Computed values

r2SCAN+rVV10 run on hexagonal TaSi2 (10-10)/m-LaVO4 (001) (remark: this method failed a lab check: work of separation) finished: work of separation = 1.63 J/m²
r2SCAN+rVV10 run on bct In (101)/CsCl-type PrMg (100) finished: work of separation = 2.01 J/m², shortest distance across = 3.21 Å, contact potential = 1.48 eV
r2SCAN+rVV10 run on delafossite PtCoO2 (0001)/cubic TiC (100), lattice match 2 finished: work of separation = 4.71 J/m², shortest distance across = 2.12 Å, contact potential = 0.934 eV
r2SCAN+rVV10 run on Fd-3m Ca2Nb2O7(110) on F-43m CdSe(110) finished: work of separation = 0.365 J/m², shortest distance across = 2.27 Å, interface dipole = -0.366 eV
r2SCAN+rVV10 run on hexagonal TaS2 (0001)/face-centered cubic Pt (111) finished: work of separation = 1.58 J/m², shortest distance across = 2.26 Å, contact potential = 0.282 eV
r2SCAN+rVV10 run on CuAu (101) in contact with Ta-ended tungsten carbide-structured TaN (10−12) finished: work of separation = 3.53 J/m², work of adhesion (at most twice the metal's surface energy) = 2.81 J/m², contact angle = 0 degrees, spacing = 1.85 Å
r2SCAN+rVV10 run on rhombohedral Ga2O3 (0001)/tetragonal TeO2 (101) finished: work of separation = 1.29 J/m², shortest distance across = 1.89 Å, interface dipole = 1.11 eV
r2SCAN+rVV10 run on cubic SrTiO3 (110)/cubic PbTe (110) finished: work of separation = 0.421 J/m², shortest distance across = 2.46 Å, interface dipole = 0.00354 eV
r2SCAN+rVV10 run on rhombohedral KPrS2 (10-11)/rhombohedral Bi2Te2Se (0001), lattice match 2 finished: work of separation = 0.220 J/m², shortest distance across = 3.24 Å, interface dipole = -0.723 eV
r2SCAN+rVV10 run on Ru (0001) in contact with Ta2O5 (111) (remark: this method failed a lab check: a work of adhesion's change between two substrates) finished: work of separation = 1.58 J/m², work of adhesion (at most twice the metal's surface energy) = 1.58 J/m², contact angle = 121 degrees
r2SCAN+rVV10 run on cubic YZn (100)/cubic BaO (100) (remark: this method failed a lab check: work of separation) finished: work of separation = 1.06 J/m²
r2SCAN+rVV10 run on body-centered cubic Na (110)/orthorhombic MoGe2 (100) finished: work of separation = 1.47 J/m², shortest distance across = 2.88 Å, contact potential = -1.98 eV
r2SCAN+rVV10 run on tetragonal BaHfN2 (001)/cubic ZnSe (100) finished: work of separation = 1.28 J/m², shortest distance across = 1.95 Å, interface dipole = -3.14 eV
r2SCAN+rVV10 run on B1 NdSb (100)/NaCl-type PaAs (100) finished: work of separation = 1.06 J/m², shortest distance across = 3.14 Å, contact potential = 0.662 eV
r2SCAN+rVV10 run on rhombohedral GeTe (11-20)/tetragonal K2PtCl4 (201) finished: work of separation = 0.199 J/m², shortest distance across = 2.99 Å, interface dipole = 0.419 eV
r2SCAN+rVV10 run on R3m InSe(0001) on I41/amd CaCrO4(100) finished: work of separation = 0.268 J/m², shortest distance across = 3.03 Å, interface dipole = -0.0303 eV
r2SCAN+rVV10 run on Pm-3m NiAl(110) on P4/mmm FePt(001) finished: work of separation = 3.89 J/m², shortest distance across = 2.50 Å, contact potential = -0.340 eV
r2SCAN+rVV10 run on bct In (101)/orthorhombic ScGe (010), lattice match 3 finished: work of separation = 1.37 J/m², shortest distance across = 2.91 Å, contact potential = 1.18 eV
r2SCAN+rVV10 run on monoclinic Cu6Sn5 (110)/cubic TiC (100) finished: work of separation = 1.95 J/m², shortest distance across = 1.92 Å, contact potential = -0.153 eV
r2SCAN+rVV10 run on tetragonal Ti2N (111)/cubic CdS (110) (remark: this method failed a lab check: work of separation) finished: work of separation = 2.43 J/m²
r2SCAN+rVV10 run on rhombohedral MgCN2 (01-12)/tetragonal AgLaOS (102) finished: work of separation = 0.587 J/m², shortest distance across = 2.03 Å, interface dipole = -0.114 eV
r2SCAN+rVV10 run on vacancy-ordered double perovskite Cs2ZrCl6 (110)/cubic ZnS (110) finished: work of separation = 0.299 J/m², shortest distance across = 2.56 Å, interface dipole = -0.942 eV
r2SCAN+rVV10 run on cubic HfO2 (111)/orthorhombic SrCaSi (001) finished: work of separation = 1.22 J/m², shortest distance across = 2.23 Å, interface dipole = 0.874 eV
r2SCAN+rVV10 run on Fm-3m MgS(100) on I-42d CuAlTe2(110) finished: work of separation = 0.271 J/m², shortest distance across = 2.35 Å, interface dipole = -1.58 eV